Computed values

the tetragonal (P42/nmc) phase of Hf0.5Zr0.5O2 doped with Pr on 18.8% of cation sites, with 4.69% of the O sites vacant for charge compensation (zero stress, one Hf13Zr13Pr6O61 special quasirandom structure (SQS)) was studied in r2SCAN+rVV10 (remark: the tetragonal cell is distorted, and is tetragonal only on average; nearer to cubic than to tetragonal), where its mean atomic charge of Pr from Bader analysis equals 2.23 e, its mean atomic charge of Hf from Bader analysis equals 2.72 e, its mean atomic charge of Zr from Bader analysis equals 2.68 e and its mean atomic charge of O from Bader analysis equals -1.37 e.